Simulation summary

With DFT (r2SCAN), we obtain for YPd₅Hg₂ [I4/mmm] a median-to-maximum ratio of the plasma frequencies along the three principal axes of 0.84, a solar absorptance α_s (flat surface) of 43 %, a luminous transmittance in daylight (10 nm film) of 23 %, a −ε′/ε″ (633 nm) of 0.00, an optical reflectance for 633 nm light of 52 % and a polarization-dependent reflectance difference (633 nm) of 6 points.

Calculations on Sc₆MgNi₂ [Immm] with DFT (r2SCAN) yield a median-to-maximum ratio of the plasma frequencies along the three principal axes of 0.78, a solar absorptance α_s (flat surface) of 42 %, a luminous transmittance in daylight (10 nm film) of 30 %, a −ε′/ε″ (250 nm) of 0.236, an optical reflectance for 250 nm light of 38 % and a polarization-dependent reflectance difference (250 nm) of 10 points.